First-principles data

crystal & space group & system & method & remark & electron affinity [eV] \\
\hline
VSe2H & - & neutral Se vacancy in a sheet, 48-atom cell & HSE & - & 4.53 \\
CaI2 & R-3m & sheet, 1 layer & PBEsol+D3(BJ) & - & 2.79 \\
RbICl (100) surface & P$\bar{1}$ & 13.7 Å thin film & r2SCAN+D3(BJ)-ATM & - & 3.32 \\
Ga$_{2}$PBi (110) surface & I$\bar{4}$2d & 10.4 Å thin film & SCAN & - & 4.09 \\
YLi$_{2}$O$_{6}$I (11$\bar{2}$0) surface & R$\bar{3}$ & 10.3 Å thin film & HISS & - & 4.31 \\
RbAlS2 & Ama2 & (110) surface, 7.8 Å film & r²SCAN & - & 2.47 \\
PbLi$_{2}$GeS$_{3}$Se (010) surface & Cm & 18.4 Å thin film & EV93 & - & 2.46 \\
PbHg4Se5 & Imm2 & (100) surface, 4.4 Å film & GGA-PBEsol & - & 3.93 \\
Mg2PbS3 & - & (11-20) film, about 8 Å thick (on the ordered crystal's own axes), with Hg for the outermost Pb & MS-PBEl & - & 4.75 \\
SnBi$_{2}$FeO$_{6}$ (010) surface & P2$_{1}$/c & 6.0 Å thin film & HSE12s & - & 2.87 \\
TaZn$_{2}$N$_{3}$ (100) surface & Cmc2$_{1}$ & 14.6 Å thin film & r²SCAN & - & 3.20 \\
In$_{2}$SiS$_{3}$ & P$\bar{1}$ & ultrathin sheet, 3-layer & MS0 & doubtful: the k-points may have missed a band edge, or a crossing of bands & 2.84 \\
LiAlTe2 & I-42d & (110) surface, 15.7 Å film & HISS & - & 3.35 \\
NiAs-type MgSe (11$\bar{2}$0) surface & P6$_{3}$/mmc & 11.5 Å thin film & HSE & - & 3.33 \\
InSbGeTe4 & R3m & sheet, 1 layer & optPBE-vdW & doubtful & 5.08 \\
Mg$_{2}$CaAsSb (11$\bar{2}$0) surface & P3m1 & 11.2 Å thin film & r²SCAN & - & 3.12 \\
Zn$_{2}$CdRb$_{2}$O$_{4}$ (110) surface & C2/m & 13.1 Å thin film & GGA-PBEsol & - & 2.44 \\
MoWO$_{6}$ & Pm & ultrathin sheet, 1 layer thick & LAK & doubtful & 7.58 \\
CsGdTe4 & P4/nbm & (100) surface, 13.5 Å film & HSE & - & 3.32 \\
AgPtO$_{2}$ (110) surface & C2/m & 8.8 Å thin film & mBEEF & - & 5.85 \\
Cd$_{3}$Se$_{2}$Te (010) surface & Imm2 & 13.2 Å thin film & HLE17 & - & 5.10 \\
AlSr$_{2}$GeP (010) surface & P2$_{1}$/m & 16.9 Å thin film & DFT-LDA & - & 2.87 \\
MgCd3S3Se & P3m1 & (11-20) surface, 10.4 Å film & r²SCAN & - & 3.94 \\
CdSr$_{2}$TeO$_{6}$ (010) surface & C2/m & 8.6 Å thin film & HSE & - & 4.19 \\
HfNAt & Pmmn & ultrathin sheet, 2-layer & r2SCAN+D3(BJ) & - & 3.74 \\
InCdAgS$_{3}$ (010) surface & Cm & 4.1 Å thin film & r²SCAN & - & 3.92 \\
NiRuTi$_{2}$Sb$_{2}$ (110) surface & I$\bar{4}$2d & 10.6 Å thin film & r2SCAN+rVV10 & - & 4.14 \\
Al$_{2}$GaAsSb$_{2}$ (100) surface & I$\bar{4}$m2 & 4.2 Å thin film & r²SCAN & - & 3.64 \\
SnCa$_{3}$Se$_{4}$ & - & (110) surface slab, roughly 12 Å in thickness, a {100} face of the cubic parent, outermost calcium substituted with cadmium & r²SCAN & - & 4.96 \\
Sc2BiSbTe6 & Pm & sheet, 2 layers & HSE & doubtful & 5.74 \\
GaLaSe$_{2}$ (001) surface & Cmcm & 8.4 Å thin film & TASK & - & 3.36 \\
InTl$_{4}$I$_{5}$ (010) surface & Immm & 10.3 Å thin film & GGA-PBEsol & - & 3.10 \\